DFT results

| Compound | Symmetry | Case | Functional | Remark | Surface energy σ [J m⁻²] |
|---|---|---|---|---|---|
| (01-18)-oriented S1 Se1 Sn1 surface | R3m, no. 160 | - | r2SCAN+rVV10 | - | 0.36 |
| (3 1 0)-oriented As4 K6 Mg3 S12 surface | I-43d, no. 220 | - | DFT-r2SCAN | perhaps lowered by a distortion | 0.30 |
| (02-21)-oriented lead metatantalate surface | R-3m, no. 166 | - | DFT-r2SCAN | - | 1.14 |
| AlGe8As | R3m | (01-15) surface | r2SCAN+rVV10 | may be polar | 1.26 |
| (1 0 0)-oriented B1 barium selenide surface | - | - | r2SCAN+rVV10 | - | 0.44 |
| (0 1 0)-oriented Ag2 Si1 Te3 surface | Cc, no. 9 | - | DFT-r2SCAN | - | 0.28 |
| (0 1 0)-oriented Ca3 Gd4 Na1 Nb1 O28 Ta4 Ti3 surface | P2/m, no. 10 | - | DFT-r2SCAN | - | 1.37 |
| (1 0 3)-oriented As4 Ga2 Mg1 Sn1 surface | I-42m, no. 121 | - | r2SCAN+rVV10 | - | 0.82 |
| PdHgAs | I4/mmm | (101) surface | DFT-PBEsol | - | 0.75 |
| (0001)-oriented Ac4 C1 I1 Ir1 Se1 surface | P3m1, no. 156 | - | DFT-r2SCAN | - | 0.37 |
| (10-14)-oriented Ag2 F4 Li3 surface | R-3m, no. 166 | - | DFT-r2SCAN | - | 0.66 |
| (1 1 0)-oriented Ag1 As3 Si2 surface | Cmc2_1, no. 36 | - | DFT-r2SCAN | - | 0.50 |
| (1 1 -1)-oriented As3 Cs2 P4 Tl1 surface | Cc, no. 9 | - | r2SCAN+rVV10 | - | 0.18 |
| W2OsN | P63/mmc | (10-11) surface | DFT-r2SCAN | - | 3.28 |
| (1 0 0)-oriented lanthanum gallium garnet surface | Ia-3d, no. 230 | - | DFT-r2SCAN | may be polar | 1.74 |
| (0 1 0)-oriented Al3 Cs3 O1 Se5 surface | P-1, no. 2 | - | DFT-r2SCAN | perhaps lowered by a distortion | 0.13 |